Within HISS, a substitutional Pt impurity (PtGe) in Ge (germanium) (μ_tot(q = 0) = 0 μB, μ_tot(q = -1) = 1 μB) (remark: the spin is unsure; other motions may carry the capture; the carrier changes its orbital on the way; such barriers missed their lab check, and real ones can be far lower) is found to have a Marcus capture barrier (hole capture at charge -1) of 0.30 eV.
The etch step (*Si)GeI3 + HF(g) → *SiH + GeI3F(g) (HF breaking the last Ge-Si back bond) on Si(111) capped by a monolayer of H, one on each topmost Si (simulation cell with a 1.15 nm² cross-section parallel to the surface) was studied in transition-state theory on HSE06-D3(BJ)//r²SCAN+rVV10 with a ωB97M-V cluster correction (remark: r2SCAN+rVV10 missed its lab check on barriers), where its log10 of the rate of crossing the barrier in s⁻¹ (from the gas at 1 Torr, per free site, 25 °C) equals -37.6, its log10 of the rate of crossing the barrier in s⁻¹ (from the gas at 1 Torr, per free site, 250 °C) equals -20.2, its log10 of the rate of crossing the barrier in s⁻¹ (from the gas at 1 Torr, per free site, 600 °C) equals -10.8, its log10 of the rate constant of crossing the barrier in s⁻¹ (from the adsorbed state, 25 °C) equals -31.8 and its log10 of the rate constant of crossing the barrier in s⁻¹ (from the adsorbed state, 250 °C) equals -13.2.
Within r2SCAN, AlAs (aluminum arsenide) (space group F-43m) ([110] tensile deformation with full transverse and shear relaxation) (remark: this method missed its lab check) is found to have an ideal tensile strength (first peak of the true stress) of 15.7 GPa and a ratio of the ideal strength to the Young's modulus of 0.133.
The reaction O-[C4H12NSi]* + Hf(MeCp)2Me(OMe) → O-Hf(MeCp)2(OMe)* + [C4H12NSi]Me (Hf(MeCp)2Me(OMe) = methoxo(methyl)bis(methylcyclopentadienyl)hafnium) at a full inhibitor layer of bis(dimethylamino)dimethylsilane (bound by SiMe2(NMe2)2 + H* → SiC4H12N* + C2H7N; 1.7 per nm²) on amorphous HfO2 with 6.7 OH per nm² (1.19 nm² cell, gas at 10 Pa) was studied in transition-state theory on ωB97M-V//r²SCAN+rVV10 (remark: not checked against measurements; from a constrained structure, not a true saddle; one patch of a glass that a learned potential made; other bonds change too; with estimated vibrations), where its log10 of the rate constant of the reaction from the adsorbed state in s⁻¹ (250 °C) equals -27.5.
the gas-phase dissociative electron attachment e⁻ + SnCl3(NCO) → SnCl2(NCO) + Cl⁻ was studied in PBE0-D3(BJ)//ωB97X-D3(BJ) (remark: not checked against measurements), where its thermochemical threshold energy at 0 K equals -0.01 eV.
B2H6 adsorbed on SiO2 (amorphous, dried, strained exposed Si, 1.4 free OH/nm²) (cell footprint 1.45 nm²) was studied in transition-state theory on rev-vdW-DF2//r²SCAN+rVV10 (remark: not checked against measurements; one patch of a glass that a learned potential made; the slab has a lower form), where its Arrhenius activation energy of molecular desorption (250 °C) equals 0.28 eV, its log10 of the rate constant of molecular desorption in s⁻¹ (150 °C) equals 11.0, its log10 of the rate constant of molecular desorption in s⁻¹ (250 °C) equals 11.7, its log10 of the rate constant of molecular desorption in s⁻¹ (350 °C) equals 12.1 and its log10 of the rate constant of molecular desorption in s⁻¹ (450 °C) equals 12.4.
Within HSE06, Ru replacing Zr (RuZr) in baddeleyite (zirconia) (μ_tot(q = 0) = 2 μB, μ_tot(q = -1) = 1 μB) (remark: such values missed their lab check) is found to have a relaxation energy (charge 0, from the geometry of charge -1) of 0.83 eV, a Huang Rhys factor (charge 0, from the geometry of charge -1) of 14, an effective phonon energy (charge 0, along the 0/-1 configuration coordinate) of 50 meV, a relaxation energy (charge -1, from the geometry of charge 0) of 0.86 eV, a Huang Rhys factor (charge -1, from the geometry of charge 0) of 15 and an effective phonon energy (charge -1, along the 0/-1 configuration coordinate) of 50 meV.
Within rev-vdW-DF2, the bond scission of adsorbed Ti(CH3)Cl2 that gives TiCl2* and CH3* on the Al-terminated (110) surface of Al3Ti (remark: this method puts whole depositions too far uphill) is found to have a reaction energy (each species adsorbed separately) of 0.28 eV.
the gas-phase dissociative electron attachment e⁻ + BMe2(OSiH3) → BMe2 + SiH3O⁻ was studied in PBE0-D3(BJ)//ωB97X-D3(BJ) (remark: not checked against measurements), where its thermochemical threshold energy at 0 K equals 3.15 eV.
Within CCSD(T)//ωB97X-D3(BJ), the gas-phase dissociative ionization e⁻ + AlH2(NMe3) → AlH2 + NMe3⁺ + 2 e⁻ (remark: not checked against measurements) is found to have a thermochemical threshold energy at 0 K of 9.07 eV.
dysprosium-doped HfO2, antipolar orthorhombic phase (Pbca), 6.25% of cation sites doped, 1.56% of oxygen sites vacant as compensation (fully relaxed Hf30Dy2O63 supercell, one special quasi-random structure) was studied in r2SCAN (remark: not checked against measurements), where its shortest edge of the pseudocubic cell equals 5.040 Å, its middle edge of the pseudocubic cell equals 5.086 Å and its longest edge of the pseudocubic cell equals 5.246 Å.
the breaking of the Si-N bond by H2PO4⁻(aq) in SiN_x modeled as the cluster Si(OH)3-NHSiH3 (extra explicit waters: 3, etchant: 1 M, mechanism: associative) was studied in LC-ωPBE-D3(BJ)/SMD//B3LYP-D4 (remark: this method missed its lab check; the change with temperature is unreliable; ωB97M-V's Si-N barriers are far below those from measured etch rates), where its log10 of the Eyring rate per bond in s⁻¹ (80 °C, 1 mol/L of etchant) equals 2.6 and its log10 of the Eyring rate per bond in s⁻¹ (160 °C, 1 mol/L of etchant) equals 2.6.